Calculated properties

hybrid DFT (HSE06) run on monoclinic hafnium oxide, Ba-H pair (Ba(Hf)–H(i)), net spin 0 μB at charge +1 and 1 μB at charge 0 (remark: one charge is never the lowest (negative U); the host also self-traps holes; such energies were too low in their lab check) finished: vertical photoionization energy for hole emission from charge state +1 = 5.49 eV
hybrid DFT (HSE06) run on HfZrO4 (HZO) [#7], N at the O position, on the O site with 2 Hf + 2 Zr neighbours at a mean 2.19 Å, net spin 0 μB at charge +7 and 1 μB at charge +6, in a metastable form at charge +6 (remark: it has rearranged away from the named sites; one charge is never the lowest (negative U); an unsure charge correction; a lower structure may be missing; such energies were too low in their lab check) finished: vertical optical transition energy for electron ionization at q = +6 = 3.02 eV
DFT (r2SCAN) run on wurtzite gallium nitride, S-vacancy pair (S(N)–V(N)), net spin 1 μB at charge +1 and 0 μB at charge 0 (remark: such energies were too low in their lab check) finished: vertical optical transition energy for electron ionization at q = 0 = 1.08 eV, classical (Franck-Condon) emission energy for radiative hole capture at charge 0 = 1.29 eV
DD-r2SCAN run on α-quartz silica, B-Cu pair (B(Si)–Cu(i)), net spin 0 μB at charge 0 and 1 μB at charge -1 (remark: one charge is never the lowest (negative U); such values missed their lab check) finished: vertical optical transition energy for electron ionization at q = -1 = 4.73 eV, classical (Franck-Condon) emission energy for radiative hole capture at charge -1 = 5.85 eV
DD-r2SCAN run on rutile TiO2 [P42/mnm], Os on Ti's site, net spin 1 μB at charge -1 and 0 μB at charge -2 (remark: the spin is unsure; depends on the cell's size; such values missed their lab check) finished: vertical optical transition energy for electron ionization at q = -2 = 0.88 eV
HISS run on zircon-type ZrSiO4, P at the Si position, net spin 1 μB at charge 0 and 0 μB at charge -1, in a metastable form at charge 0 (remark: one charge is never the lowest (negative U); it has rearranged away from the named sites; a lower electronic state was found; such values missed their lab check) finished: vertical optical transition energy for electron ionization at q = -1 = 5.16 eV, classical (Franck-Condon) emission energy for radiative hole capture at charge -1 = 2.25 eV
DD-r2SCAN run on cubic yttrium oxide, Mn at the Y position, on the Y site with 6 O neighbours at a mean 2.28 Å, net spin 4 μB at charge +2 and 3 μB at charge +1 (remark: the same atoms are lower as another defect; the host also self-traps holes; such values missed their lab check) finished: vertical photoionization energy for hole emission from charge state +2 = 2.37 eV
DFT (r2SCAN) run on diamond cubic Si [Fd-3m], C on Si's site next to interstitial Cl, net spin 1 μB at charge 0 and 0 μB at charge -1, in a metastable form at charge 0 (remark: it has rearranged away from the named sites; such energies were too low in their lab check) finished: vertical optical transition energy for electron ionization at q = -1 = 0.20 eV, classical (Franck-Condon) emission energy for radiative hole capture at charge -1 = 0.57 eV
DD-r2SCAN run on β-silicon nitride [#176], Ge-H pair (Ge(Si)–H(i)), net spin 0 μB at charge +1 and 1 μB at charge 0 (remark: it has rearranged away from the named sites; one charge is never the lowest (negative U); such values missed their lab check) finished: vertical optical transition energy for electron ionization at q = 0 = 6.06 eV, classical (Franck-Condon) emission energy for radiative hole capture at charge 0 = 0.89 eV
DFT (r2SCAN) run on wurtzite AlN [P63mc], Hf on Al's site, net spin 1 μB at charge 0 and 2 μB at charge -1 (remark: the spin is unsure; such energies were too low in their lab check) finished: vertical optical transition energy for electron ionization at q = -1 = 0.99 eV, classical (Franck-Condon) emission energy for radiative hole capture at charge -1 = 3.92 eV
DFT (r2SCAN) run on hexagonal lanthanum oxide [#164], Ni at the La position, net spin 5 μB at charge +2 and 4 μB at charge +1 (remark: the same atoms are lower as another defect; the spin is unsure; the host also self-traps holes; such energies were too low in their lab check) finished: vertical photoionization energy for hole emission from charge state +2 = 0.59 eV
hybrid DFT (HSE06) run on zincite (zinc oxide), Ag-vacancy pair (Ag(Zn)–V(O)), net spin 0 μB at charge +1 and 1 μB at charge 0 (remark: one charge is never the lowest (negative U); such energies were too low in their lab check) finished: vertical optical transition energy for electron ionization at q = 0 = 1.85 eV, classical (Franck-Condon) emission energy for radiative hole capture at charge 0 = 0.69 eV
DFT (r2SCAN) run on periclase (magnesium oxide), Ga at the Mg position, net spin 1 μB at charge 0 and 0 μB at charge -1 (remark: one charge is never the lowest (negative U); such energies were too low in their lab check) finished: vertical optical transition energy for electron ionization at q = -1 = 2.38 eV, classical (Franck-Condon) emission energy for radiative hole capture at charge -1 = 3.31 eV